r2SCAN ΔSCF on r2SCAN+rVV10 geometries run on hydroxylated wurtzite ZnO(0001), with 5.6 bridging OH per nm², surface O atom (bonded to 2 H and Zn; donating an H bond to O; 0.7 Å above the adsorbate-free surface's top heavy atom) beside reacted SiH3(NiPr2) (split into C6H16NSi (on O) and H (on Zn)), coverage 0.92 per nm² (remark: its lab check passed, but had no case like this; the slab has an unscreened polarization field; other products may be lower) finished: final-state (screening) part of the O 1s shift (relative to the substrate's own line) = 1.66 eV